DFT results

At the r2SCANh level, trigonal CaZn₂As₂ (P-3m1, #164) shows an E_f of -0.84 eV/atom. According to r2SCAN meta-GGA, Fe2NiBe3 (R-3m) has a cell volume per atom of 9.3 Å3/atom. According to r2SCAN meta-GGA, Nb3O2 (P4/mmm) has a magnetization M of 0.00 Bohr magnetons per atom. At the r2SCAN+rVV10 level, Tm2Zr2O5Te2 (I4/mmm) (remark: 4f levels left out) shows a computed band gap of 1.12 eV. According to HSE06 hybrid DFT, tetragonal Pb₂MgF₆ (P4₂/mnm, #136) has a computed minimum vertical gap between the valence and conduction bands of 5.51 eV, a volumetric mass density of 6.02 g cm⁻³ and an energy relative to the most stable decomposition products of 70 meV per atom. According to r2SCAN meta-GGA, Ba3Ti4F18 (R3) has a cell volume per atom of 14.4 Å3/atom. At the r2SCAN meta-GGA level, tetragonal HfZr₂Al (P4/mmm, #123) shows a cell volume per atom of 20.7 Å3/atom. According to r2SCAN meta-GGA, monoclinic Ba₃In₂As₄ (C2/c, #15) has a cell volume per atom of 32.7 Å3/atom. At the DFT (PBE) level, tetragonal Y₂Au₂InBi (I-42d, #122) shows a magnetization M of 0.00 Bohr magnetons per atom. According to r2SCAN meta-GGA, orthorhombic gadolinia (Pnma, #62) has a volumetric mass density of 8.93 g cm⁻³, an energy relative to the most stable decomposition products of 81 meV per atom and an atomisation energy per atom of 6.95 eV/atom. When Gd2O3 (Ia-3) is measured, the density is 7.407 g/cm³ (291 K, pycnometry). According to r2SCAN meta-GGA, tetragonal LiBa₂ZrN₃ (P4/nmm, #129) (spin polarization neglected) has a computed minimum vertical gap between the valence and conduction bands of 0.53 eV. At the r2SCAN+rVV10 level, tetragonal Li₃Cu₈Se₈ (P4/mmm, #123) shows a magnetization M of 0.00 Bohr magnetons per atom.